First-principles data

Task: estimate the r2SCAN+U result for the cadmium manganese titanium oxide CdMn2TiO6 (space group R3, no. 146).
Answer: Bader partial charge averaged over Cd sites 1.34 e, Bader partial charge averaged over Mn sites 1.80 e, Bader partial charge averaged over Ti sites 2.36 e and Bader partial charge averaged over O sites -1.22 e

Q: What does r2SCAN meta-GGA give for Sc2ZrPdCu2Al3 (space group Amm2, no. 38)?
A: The Bader partial charge averaged over Sc sites is 1.56 e, the Bader partial charge averaged over Zr sites is 1.41 e, the Bader partial charge averaged over Pd sites is -3.18 e, the Bader partial charge averaged over Cu sites is -2.13 e and the Bader partial charge averaged over Al sites is 0.97 e.

Q: What does r2SCAN meta-GGA give for TiCrRh6 intermetallic (space group P4/mmm, no. 123)?
A: The Bader partial charge averaged over Ti sites is 1.56 e, the Bader partial charge averaged over Cr sites is 1.03 e and the Bader partial charge averaged over Rh sites is -0.43 e.

Task: estimate the r2SCAN meta-GGA result for the yttrium scandium arsenide YSc2As3 (space group P-3m1, no. 164).
Answer: Bader partial charge averaged over Y sites 1.80 e, Bader partial charge averaged over Sc sites 1.69 e and Bader partial charge averaged over As sites -1.73 e

Task: estimate the r2SCAN+U result for cobalt dititanate (CoTi2O5) (space group C2/c, no. 15).
Answer: Bader partial charge averaged over Co sites 1.45 e, Bader partial charge averaged over Ti sites 2.37 e and Bader partial charge averaged over O sites -1.24 e

Task: estimate the r2SCAN+rVV10 result for LiGeVTe3 (space group P21/m, no. 11).
Answer: Bader partial charge averaged over Li sites 0.89 e, Bader partial charge averaged over Ge sites 0.37 e, Bader partial charge averaged over V sites 1.16 e and Bader partial charge averaged over Te sites -0.81 e

Task: estimate the r2SCAN meta-GGA result for ZrRuPdIn intermetallic (space group F-43m, no. 216).
Answer: Bader partial charge averaged over Zr sites 1.65 e, Bader partial charge averaged over Ru sites -1.09 e, Bader partial charge averaged over Pd sites -0.91 e and Bader partial charge averaged over In sites 0.35 e

Q: What does r2SCAN+rVV10 give for Fr5TlBr6 (space group C2/m)?
A: The Bader partial charge averaged over Fr sites is 0.84 e, the Bader partial charge averaged over Tl sites is 0.69 e and the Bader partial charge averaged over Br sites is -0.81 e.

Task: estimate the r2SCAN meta-GGA result for the tin tantalum sulfide SnTa3S8 (space group P63mc, no. 186).
Answer: Bader partial charge averaged over Sn sites 1.33 e, Bader partial charge averaged over Ta sites 2.11 e and Bader partial charge averaged over S sites -0.96 e

Task: estimate the r2SCAN meta-GGA result for the gold indium silicide Au8InSi2 (space group C2/m, no. 12).
Answer: Bader partial charge averaged over Au sites -0.35 e, Bader partial charge averaged over In sites 0.85 e and Bader partial charge averaged over Si sites 0.99 e

Q: What does r2SCAN meta-GGA give for ScMn6In6 intermetallic (space group Immm, no. 71)?
A: The Bader partial charge averaged over Sc sites is 1.46 e, the Bader partial charge averaged over Mn sites is 0.20 e and the Bader partial charge averaged over In sites is -0.44 e.

Q: What does r2SCAN meta-GGA give for Ca2Ag2Sn intermetallic (space group C2/c, no. 15)?
A: The Bader partial charge averaged over Ca sites is 1.37 e, the Bader partial charge averaged over Ag sites is -0.85 e and the Bader partial charge averaged over Sn sites is -1.06 e.

Task: estimate the r2SCAN meta-GGA result for ZrGaAl6 (space group Cmmm).
Answer: Bader partial charge averaged over Zr sites 0.85 e, Bader partial charge averaged over Ga sites -0.94 e and Bader partial charge averaged over Al sites 0.01 e

Q: What does r2SCAN meta-GGA give for the manganese germanide Mn2Ge (space group P-62m, no. 189)?
A: The Bader partial charge averaged over Mn sites is 0.45 e and the Bader partial charge averaged over Ge sites is -0.89 e.

Q: What does r2SCAN+rVV10 give for the cesium lanthanum chloride Cs3LaCl6 (space group C2/c, no. 15)?
A: The Bader partial charge averaged over Cs sites is 0.87 e, the Bader partial charge averaged over La sites is 2.10 e and the Bader partial charge averaged over Cl sites is -0.79 e.

Task: estimate the r2SCAN meta-GGA result for Ge2ON2 (space group Cc, no. 9).
Answer: Bader partial charge averaged over Ge sites 2.27 e, Bader partial charge averaged over O sites -1.29 e and Bader partial charge averaged over N sites -1.62 e